Calculated properties

AlAsO₄ [Cmmm] | r²SCAN+rVV10, averaged at 300 K | average effective mass of holes: 1.34 mₑ
Pb₂Zn(BO₃)₂ [R3̄] | r²SCAN, averaged at 300 K | average effective mass of holes: 2.13 mₑ
CdCl₂ [I4₁/amd] | r²SCAN+D4, averaged at 300 K | average effective mass of holes: 3.09 mₑ
HgCd2F6 [P-3m1] | r²SCAN+rVV10, averaged at 300 K | average effective mass of holes: 4.22 mₑ
Hg2Br2ClF [Cm] | r²SCAN+rVV10, averaged at 300 K | average effective mass of holes: 2.50 mₑ
HfSnO4 [Pmn21] | r²SCAN+rVV10, averaged at 300 K | average effective mass of holes: 1.81 mₑ
NaLiTiF₆ [P312] | r²SCAN+rVV10, averaged at 300 K | average effective mass of holes: 27.26 mₑ
Be₂InF₇ [P2₁] | r²SCAN+rVV10, averaged at 300 K | average effective mass of holes: 23.83 mₑ
YBi₃O₄Cl₄ [Pmm2] | r²SCAN+D4, averaged at 300 K | average effective mass of holes: 1.46 mₑ
TlSbF₈ [P1̄] | r²SCAN+rVV10, averaged at 300 K | average effective mass of holes: 10.63 mₑ
CaIn₂O₂Cl₄ [C2/m] | r²SCAN, averaged at 300 K | average effective mass of holes: 9.96 mₑ
Pb₃(BO₃)₂ [C2/m] | r²SCAN, averaged at 300 K | average effective mass of holes: 1.22 mₑ
PbAsO3Br [R-3] | a calculation of effective masses (r²SCAN on HSE06+D3's structure, without spin-orbit coupling) | average effective mass of holes: 1.46 mₑ | DOS effective mass of electrons m_de: 0.51 mₑ | effective electron mass m_n* in the direction of lowest mass: 0.44 mₑ | effective electron mass m_n* in the direction of largest mass: 0.73 mₑ | energy separation to the next conduction band at the CBM: 1.46 eV | density of states effective mass of holes m_dh: 5.19 mₑ
Be₃Ga₇AlI₁₆ [P1] | r²SCAN+rVV10, averaged at 300 K | average effective mass of holes: 1.60 mₑ
wolframite-type MgWO₄ | r²SCAN, averaged at 300 K | average effective mass of holes: 3.53 mₑ
Li₂PbF₆ [P4₂/mnm] | r²SCAN+rVV10, averaged at 300 K | average effective mass of holes: 3.82 mₑ
LiTl₂InCl₆ [I4/m] | r²SCAN+rVV10, averaged at 300 K | average effective mass of holes: 2.37 mₑ
Sr3SbBO3 [P63/mmc] | r²SCAN, averaged at 300 K | average effective mass of holes: 3.52 mₑ
Hg₂BeF₆ [C2/c] | r²SCAN+rVV10, averaged at 300 K | average effective mass of holes: 7.95 mₑ
YInF₆ [Pmn2₁] | r²SCAN+rVV10, averaged at 300 K | average effective mass of holes: 8.60 mₑ
HgZn₂F₆ [Pbcn] | r²SCAN+rVV10, averaged at 300 K | average effective mass of holes: 14.80 mₑ
RbSbF₆ [R3̄] | r²SCAN+rVV10, averaged at 300 K | average effective mass of holes: 20.19 mₑ
PbHg(BO3)2 [R-3] | r²SCAN+rVV10, averaged at 300 K | average effective mass of holes: 1.63 mₑ
LiNbO3-type MgSnO₃ | r²SCAN+rVV10, averaged at 300 K | average effective mass of holes: 2.96 mₑ